Calculated properties

Crystal & Space group & System & Method & Theoretical band gap [eV] & experiment \\
\hline
NiV & P2/m, no. 10 & on the lattice of VRh & HSE06 hybrid DFT & 0.00 & - \\
Sc$_2$O$_3$ & R$\bar{3}$, no. 148 & - & HSE06 hybrid DFT & 5.91 & Sc2O3 (Ia-3): band gap 5.9 eV (single crystal) \\
SnPdPt$_2$ & P4/mmm, no. 123 & - & optB88-vdW & 0.00 & - \\
GaAlY$_6$Se$_4$ & C2/m, no. 12 & +0.5% biaxial strain in the (001) plane & DFT-LDA & 0.00 & - \\